Computed values

When monoclinic Mg$_3$S$_2$SeTe$_3$Zn$_3$ (space group Cm, No. 8) (+1% strain applied along the [010] axis) is calculated with r2SCAN, the V/N is 26.5 Å³ per atom. When monoclinic AsBi$_4$PSSe$_3$ (space group Cm, No. 8) is calculated with r2SCAN, the V/N is 27.8 Å³ per atom. We ran HSE12s on monoclinic Ba$_2$CaNbSe$_6$ (space group C2/m, No. 12) and found that its DOS near E$_F$ (about ±0.2 eV) is 0.278 states/eV per atom. When orthorhombic CaHf$_2$O$_6$Sr (space group Pmc2$_1$, No. 26) is calculated with HSE06, the computed min. direct gap is 6.000 eV. We ran MS-PBEl on orthorhombic Pb$_2$S$_3$SeSn$_2$ (space group Pmmm, No. 47) and found that its V/N is 26.5 Å³ per atom. When BaPbC4N4S4 (space group C2) is calculated with r2SCAN+SOC, the V/N is 20.4 Å³ per atom. We ran N12-SX on rhombohedral Al$_2$In$_3$N$_2$P$_3$ (space group R3m, No. 160) (-1.2% strain applied along the [1-100] axis) and found that its computed bandgap energy is 0.00 eV. We ran r2SCAN on mohite (Cu$_2$S$_3$Sn) (ε = +1% along [001], all other strain components zero) and found that its strain energy is 0.735 meV/atom and its σ$_{uniaxial}$ (tensile > 0) is 1.177 GPa.